Simulation summary

Task: estimate the MACE-MPA-0 (machine-learned potential) result for trigonal LaAgZnAs₂ (P3m1).
Answer: minimum optical phonon frequency ω_min at the Γ point (imaginary modes negative) 62.02 cm-1

Task: estimate the LDA result for orthorhombic BeCd₂HgTe₄ (Pmm2) (remark: doubtful).
Answer: minimum optical phonon frequency ω_min at the Γ point (imaginary modes negative) 22.77 cm-1